DFT results

Within HSE06, Zr_Mo+V_S defect complex in free-standing 2H-MoS₂ single layer (remark: not checked against measurements) is found to have a complex binding energy for neutral defects (positive if bound) of 0.45 eV.

wurtzite AlN with Mg on 18.8% of the cation sites and compensating vacancies on 6.25% of the N sites (fully relaxed, single Al₃₉Mg₉N₄₅ SQS) was studied in r2SCAN+rVV10, where its cell volume normalised by the number of cation sites equals 21.83 Å³, its axial ratio equals 1.573 and its ū (cell-averaged internal parameter) equals 0.3933.